DFT results

When a surface Ti atom (bonded to 7 Si, and to O of the adsorbate; 0.1 Å above the adsorbate-free surface's top heavy atom) beside intact adsorbed AlMe2(OiPr) on clean C54 TiSi₂(001) surface (surface concentration Γ = 0.64 nm⁻²) is calculated with r2SCAN+rVV10 (remark: the thin slab distorts; the surface is metastable, as it has a lower form; a bond of the surface opens), the shortest bond length Ti-Si is 2.53 Å, the longest bond length Ti-Si is 2.84 Å and the bond length Ti-O (to the adsorbate) is 2.08 Å.